Simulation summary

| Compound | Space group | Case | Theory | Remark | Result |
|---|---|---|---|---|---|
| Hf3Ti2SSe9 | P3m1 | - | r²SCAN+rVV10 | without LO-TO splitting | highest Γ-point phonon frequency 316 1/cm |
| Na4ZnAs2 | R-3m | -1.6% biaxial strain in the (0001) plane | DFT-PBEsol | - | lowest optical phonon frequency at Γ (imaginary shown as negative) 37.75 1/cm |
| AgAuS2 | C2/m | - | DFT (LDA) | - | atomic volume 18.8 Å^3/atom |
| Pd5Ag3 | Cmmm | +0.8% uniaxial strain along [010] | AM05 | - | atomic volume 15.2 Å^3/atom |
| CoPb2I6 | C2/m | - | DFT-r2SCAN | doubtful: it includes the strain energy of another functional's geometry | ΔHf -0.72 eV/atom |
| dimanganese nitride | P6_3/mmc | - | DFT-HSE06 | without LO-TO splitting | highest Γ-point phonon frequency 637 1/cm |
| NaAlSe2 | R-3m | - | PET-OMat-S (machine-learned potential) | - | GH 28.88 GPa; Hill-averaged Young's modulus 71.62 GPa; elastic modulus C11 101.4 GPa; elastic modulus C12 31.92 GPa; elastic modulus C13 19.78 GPa; elastic modulus C33 74.45 GPa |
| In3Al2PAs4 | R3m | - | WC | - | electron effective mass 0.05 m₀ |